DFT results

AlBr2* dissociation to AlBr* + Br* on the (110) face of Al-terminated D0₂₃ (ZrAl3-type) ZrAl3 | harmonic transition-state theory on rev-vdW-DF2 (remark: this method missed its lab check on barriers) | log10 of the forward rate constant in s⁻¹ at 200 °C: 10.1 | log10 of the forward rate constant in s⁻¹ at 300 °C: 10.5 | log10 of the forward rate constant in s⁻¹ at 400 °C: 10.8 | log10 of the reverse rate coefficient in s⁻¹ per surface site at 300 °C, for unit coverages of the reacting species: 11.2
SiH2Br2* dissociation into SiHBr2* and H* on the Si-terminated C49-TiSi2(021) surface (a < c < b) | harmonic transition-state theory on optB88-vdW//rev-vdW-DF2 (remark: the same calculation in rev-vdW-DF2 missed its lab check on barriers; the path may rise further; only an estimate, as no saddle converged) | log10 of the forward rate constant in s⁻¹ at 200 °C: 7.4 | log10 of the forward rate constant in s⁻¹ at 300 °C: 8.2 | log10 of the forward rate constant in s⁻¹ at 400 °C: 8.7 | log10 of the reverse rate coefficient in s⁻¹ per surface site at 300 °C, for unit coverages of the reacting species: 0.6 | log10 of the reactive sticking probability at 300 °C: -4.2
reaction Ru(EtCp)(dmpd)* → Ru(cyclo[C(CH2CH3)CCHCHCH])(dmpd)* + H* on Ru(10-15) precovered with 5.9 CO per nm², 1.69 nm² cell, dmpd: 2,4-dimethylpentadienyl | harmonic transition-state theory on RPBE//rev-vdW-DF2 (remark: the barrier may be too high, as the path starts above the reactants' lowest state; may be too fast, as any rise to the separated fragments isn't counted; the reactant is unbound in this method, so this means little) | log10 of the forward rate constant in s⁻¹ at 200 °C: -2.4 | log10 of the forward rate constant in s⁻¹ at 300 °C: 0.5 | log10 of the forward rate constant in s⁻¹ at 400 °C: 2.5
the reaction SiH(CH3)3* → SiH(CH3)2* + CH3* on Mo(110) precovered with 2.9 (CH3)3CN per nm², 1.75 nm² cell | harmonic transition-state theory on RPBE//rev-vdW-DF2 (remark: only an estimate, as no saddle converged; may be too fast, as any rise to the separated fragments isn't counted; the reactant is unbound in this method, so this means little) | log10 of the forward rate constant in s⁻¹ at 200 °C: -13.7 | log10 of the forward rate constant in s⁻¹ at 300 °C: -9.5 | log10 of the forward rate constant in s⁻¹ at 400 °C: -6.6
the reaction Si2Cl6* → SiCl2SiCl3* + Cl* on Si-terminated Mo5Si3(110) | harmonic transition-state theory on r2SCAN+rVV10//rev-vdW-DF2 (remark: the same calculation in rev-vdW-DF2 missed its lab check on barriers) | log10 of the forward rate constant in s⁻¹ at 200 °C: 8.6 | log10 of the forward rate constant in s⁻¹ at 300 °C: 9.2 | log10 of the forward rate constant in s⁻¹ at 400 °C: 9.6 | log10 of the reverse rate coefficient in s⁻¹ per surface site at 300 °C, for unit coverages of the reacting species: -7.6 | log10 of the reactive sticking probability at 300 °C: -3.3
the reaction Ni(dmap)2* + H* → Ni(dmap)* + Hdmap* on Al-terminated Ni2Al3(10-11), Hdmap: 1-dimethylamino-2-propanol, dmap: 1-dimethylamino-2-propoxide | harmonic transition-state theory on RPBE//rev-vdW-DF2 (remark: the barrier may be far too high, as the path may not begin at the reactant's lowest pose; an earlier saddle may be higher) | log10 k_fwd (s⁻¹ per site, unit coverages) at 200 °C: -6.0 | log10 k_fwd (s⁻¹ per site, unit coverages) at 300 °C: -2.6 | log10 k_fwd (s⁻¹ per site, unit coverages) at 400 °C: -0.2 | log10 of the reverse rate coefficient in s⁻¹ per surface site at 300 °C, for unit coverages of the reacting species: 1.9
H loss from W(CH3)6* to form W(CH2)(CH3)5* and H* on the Si-terminated (112) facet of tetragonal-phase WSi2 already carrying 14.5 Si adatoms per nm², lateral cell area: 1.24 nm² | harmonic transition-state theory on RPBE//rev-vdW-DF2 (remark: an adsorbed state may be short-lived; the search may have missed a lower arrangement of the layer; a lower path, on which other bonds change too, may exist; the barrier may be too low, as DFT didn't follow the whole path; may be too fast, as any rise to the separated fragments isn't counted; the reactant is unbound in this method, so this means little) | log10 of the forward rate constant in s⁻¹ at 200 °C: 0.3 | log10 of the forward rate constant in s⁻¹ at 300 °C: 2.7 | log10 of the forward rate constant in s⁻¹ at 400 °C: 4.4
reaction MoH2Cp2* → MoH2(Cp)* + (Cp)* on Mo/Si-terminated tetragonal MoSi2(110) | harmonic transition-state theory on RPBE//rev-vdW-DF2 | log10 of the forward rate constant in s⁻¹ at 200 °C: 10.8 | log10 of the forward rate constant in s⁻¹ at 300 °C: 11.2 | log10 of the forward rate constant in s⁻¹ at 400 °C: 11.4 | log10 of the reverse rate coefficient in s⁻¹ per surface site at 300 °C, for unit coverages of the reacting species: 11.2 | log10 of the reactive sticking probability at 300 °C: -0.1
reaction SiCH3* → CH3* + Si* on Si-terminated TaSi2(10-12) precovered with 11.8 Si per nm², lateral cell area: 1.53 nm² | harmonic transition-state theory on rev-vdW-DF2 (remark: this method missed its lab check on clean surfaces' barriers; the surface itself rearranges; the barrier may be too high, as the path starts above the reactants' lowest state) | log10 of the forward rate constant in s⁻¹ at 200 °C: -5.9 | log10 of the forward rate constant in s⁻¹ at 300 °C: -2.6 | log10 of the forward rate constant in s⁻¹ at 400 °C: -0.3 | log10 of the reverse rate coefficient in s⁻¹ per surface site at 300 °C, for unit coverages of the reacting species: -6.0
loss of one H atom from adsorbed CH3CCH to the Co/Si-terminated CoSi2(110) surface, leaving CH3CC* and H* | harmonic transition-state theory on RPBE//rev-vdW-DF2 | log10 of the forward rate constant in s⁻¹ at 200 °C: -3.7 | log10 of the forward rate constant in s⁻¹ at 300 °C: -0.7 | log10 of the forward rate constant in s⁻¹ at 400 °C: 1.5 | log10 of the reverse rate coefficient in s⁻¹ per surface site at 300 °C, for unit coverages of the reacting species: 6.0 | log10 of the reactive sticking probability at 300 °C: -4.3
elementary step CHCHCCHCO* + * → CHCHCCHC* + O* on Ir(100) | harmonic transition-state theory on optB88-vdW//rev-vdW-DF2 (remark: the same calculation in rev-vdW-DF2 missed its lab check on barriers) | log10 of the forward rate constant in s⁻¹ at 200 °C: 0.8 | log10 of the forward rate constant in s⁻¹ at 300 °C: 2.8 | log10 of the forward rate constant in s⁻¹ at 400 °C: 4.2 | log10 of the reverse rate coefficient in s⁻¹ per surface site at 300 °C, for unit coverages of the reacting species: 4.7
reaction CuCl* + Al* → AlCl* + Cu* on Al/Cu-terminated θ-CuAl2(101) | harmonic transition-state theory on rev-vdW-DF2 (remark: this method missed its lab check on barriers) | log10 k_fwd (s⁻¹ per site, unit coverages) at 200 °C: 8.3 | log10 k_fwd (s⁻¹ per site, unit coverages) at 300 °C: 9.0 | log10 k_fwd (s⁻¹ per site, unit coverages) at 400 °C: 9.6 | log10 of the reverse rate coefficient in s⁻¹ per surface site at 300 °C, for unit coverages of the reacting species: 7.4
elementary step WCl3* + * → WCl2* + Cl* on W(110) | harmonic transition-state theory on rev-vdW-DF2 (remark: this method missed its lab check on barriers; the saddle is mainly another motion than the bond's breaking) | log10 of the forward rate constant in s⁻¹ at 200 °C: 8.5 | log10 of the forward rate constant in s⁻¹ at 300 °C: 9.3 | log10 of the forward rate constant in s⁻¹ at 400 °C: 9.8 | log10 of the reverse rate coefficient in s⁻¹ per surface site at 300 °C, for unit coverages of the reacting species: 1.6
reaction Al(iPr-amd)Cl2* → Al(iPr-amd)Cl* + Cl* on Al/Cu-terminated η2-CuAl(001) (axes b < c < a), iPr-amd: N,N'-diisopropylacetamidinate | harmonic transition-state theory on optB88-vdW//rev-vdW-DF2 (remark: the same calculation in rev-vdW-DF2 missed its lab check on barriers) | log10 of the forward rate constant in s⁻¹ at 200 °C: 12.5 | log10 of the forward rate constant in s⁻¹ at 300 °C: 12.5 | log10 of the forward rate constant in s⁻¹ at 400 °C: 12.5 | log10 of the reverse rate coefficient in s⁻¹ per surface site at 300 °C, for unit coverages of the reacting species: 8.1 | log10 of the reactive sticking probability at 300 °C: 0.0
dissociation of adsorbed SiF2I2 into adsorbed SiF2I and I on Ni/Si-terminated NiSi(010) (b < a < c setting) | harmonic transition-state theory on optB88-vdW//rev-vdW-DF2 (remark: the same calculation in rev-vdW-DF2 missed its lab check on barriers) | log10 of the forward rate constant in s⁻¹ at 200 °C: 11.5 | log10 of the forward rate constant in s⁻¹ at 300 °C: 11.6 | log10 of the forward rate constant in s⁻¹ at 400 °C: 11.8 | log10 of the reverse rate coefficient in s⁻¹ per surface site at 300 °C, for unit coverages of the reacting species: -0.8 | log10 of the reactive sticking probability at 300 °C: -0.2
loss of a C atom from CHC* to the Si/Ti-terminated Ti5Si3(0001) surface, leaving CH* + C* | harmonic transition-state theory on RPBE//rev-vdW-DF2 (remark: the program warned about an electronic state) | log10 of the forward rate constant in s⁻¹ at 200 °C: -8.8 | log10 of the forward rate constant in s⁻¹ at 300 °C: -4.9 | log10 of the forward rate constant in s⁻¹ at 400 °C: -2.1
reaction Hf(N(CH3)2)3(Cp)* → Hf(CH3NCH2)(N(CH3)2)2(Cp)* + H* on Si-terminated HfSi(210) (axes b < c < a) | harmonic transition-state theory on rev-vdW-DF2 (remark: this method missed its lab check on barriers; DFT didn't follow the whole path) | log10 of the forward rate constant in s⁻¹ at 200 °C: 4.5 | log10 of the forward rate constant in s⁻¹ at 300 °C: 5.8 | log10 of the forward rate constant in s⁻¹ at 400 °C: 6.7 | log10 of the reverse rate coefficient in s⁻¹ per surface site at 300 °C, for unit coverages of the reacting species: 2.9 | log10 of the reactive sticking probability at 300 °C: -1.3
the reaction Ni(CH3C(O)CHC(CH2)O)* → Ni* + CH3C(O)CHC(CH2)O* on Al-terminated NiAl(100) | harmonic transition-state theory on rev-vdW-DF2 (remark: this method missed its lab check on barriers) | log10 of the forward rate constant in s⁻¹ at 200 °C: 2.5 | log10 of the forward rate constant in s⁻¹ at 300 °C: 4.3 | log10 of the forward rate constant in s⁻¹ at 400 °C: 5.6 | log10 of the reverse rate coefficient in s⁻¹ per surface site at 300 °C, for unit coverages of the reacting species: 1.2
elementary step Mo(NH2)(CO)4* → Mo(NH2)(CO)3* + CO* on the Mo/N termination of β-Mo2N(001) | harmonic transition-state theory on rev-vdW-DF2 (remark: this method missed its lab check on barriers; a ligand is bound by another atom than usual; the barrier may be far too high, as the path may not begin at the reactant's lowest pose) | log10 of the forward rate constant in s⁻¹ at 200 °C: 8.7 | log10 of the forward rate constant in s⁻¹ at 300 °C: 9.6 | log10 of the forward rate constant in s⁻¹ at 400 °C: 10.2
reaction Ru(C6H6)(chd)* → Ru(chd)* + C6H6* on Al-terminated RuAl(100) precovered with 1.2 chd per nm², 1.61 nm² cell, chd: 1,3-cyclohexadiene | harmonic transition-state theory on optB88-vdW//rev-vdW-DF2 (remark: the same calculation in rev-vdW-DF2 missed its lab check on clean surfaces' barriers; DFT didn't follow the whole path; may be too fast, as any rise to the separated fragments isn't counted) | log10 of the forward rate constant in s⁻¹ at 200 °C: -0.8 | log10 of the forward rate constant in s⁻¹ at 300 °C: 1.4 | log10 of the forward rate constant in s⁻¹ at 400 °C: 2.9 | log10 γ (reaction probability per gas-phase collision with the surface, no blocking by the layer, 300 °C): -8.0
reaction Rh(hfac)(CO)2* → Rh(CF3C(O)CC(CF3)O)(CO)2* + H* on Rh(111) precovered with 5.7 CO per nm², 1.57 nm² cell, hfac: hexafluoroacetylacetonate | harmonic transition-state theory on rev-vdW-DF2 (remark: this method missed its lab check on clean surfaces' barriers; the barrier may be too high, as the path starts above the reactants' lowest state; may be too fast, as any rise to the separated fragments isn't counted) | log10 of the forward rate constant in s⁻¹ at 200 °C: 0.5 | log10 of the forward rate constant in s⁻¹ at 300 °C: 2.9 | log10 of the forward rate constant in s⁻¹ at 400 °C: 4.5 | log10 γ (reaction probability per gas-phase collision with the surface, no blocking by the layer, 300 °C): 0.0
the reaction SiH2I2* → SiH2I* + I* on Co/Si-terminated CoSi(100) precovered with 3.4 CO per nm², 1.17 nm² cell | harmonic transition-state theory on RPBE//rev-vdW-DF2 (remark: an adsorbed state may be short-lived) | log10 of the forward rate constant in s⁻¹ at 200 °C: 8.2 | log10 of the forward rate constant in s⁻¹ at 300 °C: 9.0 | log10 of the forward rate constant in s⁻¹ at 400 °C: 9.5
reaction SiH3N(CH3)2* → N(CH3)2* + SiH3* on Ni-terminated δ-Ni2Si(100) (axes b < a < c) precovered with 2.9 PF3 per nm², lateral cell area: 1.05 nm² | harmonic transition-state theory on rev-vdW-DF2 (remark: this method missed its lab check on clean surfaces' barriers; the layer rearranges into a higher form than its reference, and a lower one may exist; an adsorbed state may be short-lived; it may split as it lands; may be too fast, as any rise to the separated fragments isn't counted) | log10 of the forward rate constant in s⁻¹ at 200 °C: 4.5 | log10 of the forward rate constant in s⁻¹ at 300 °C: 6.0 | log10 of the forward rate constant in s⁻¹ at 400 °C: 7.0
SiH2I2* → SiH2I* + I* on the Si-terminated NbSi2(10-12) surface with 7.8 CH3O/nm² preadsorbed, lateral cell area: 1.53 nm² | harmonic transition-state theory on RPBE//rev-vdW-DF2 (remark: the surface itself rearranges; it may split as it lands; the saddle has no imaginary mode on a rigid slab; the layer rearranges into a higher form than its reference, and a lower one may exist; the reactant is unbound in this method, so this means little) | log10 of the forward rate constant in s⁻¹ at 200 °C: -41.4 | log10 of the forward rate constant in s⁻¹ at 300 °C: -32.2 | log10 of the forward rate constant in s⁻¹ at 400 °C: -25.8